YNi4Si in Cmmm (with the a axis shorter than b) was studied in DFT (r2SCAN) (remark: not checked against measurements), where its Si s contribution to the projected density of states at the Fermi level equals 1 % and its percentage Si p character of the projected density of states at the Fermi level equals 10 %.